Calculated properties

r2SCAN meta-GGA gives AlGaAg2Se4 [I-42m, #121] a hole mass (harmonic mean over directions) of 0.297 m_e.
N12 gives K2CsI3 [P-3m1, #164] a hole mass (harmonic mean over directions) of 1.347 m_e, a shear modulus (Hill average) of 5.09 GPa, a Young's modulus (Hill average) of 12.97 GPa, an elastic constant C11 of 15.60 GPa and an elastic constant C12 of 5.33 GPa.
HSE06 hybrid DFT gives ZnCd2S2Te [Imm2, #44] (remark: doubtful) a hole mass (harmonic mean over directions) of 0.581 m_e.
MGGAC gives Ga2In2TeS3Se2 [P1] (remark: doubtful) a hole mass (harmonic mean over directions) of 1.303 m_e.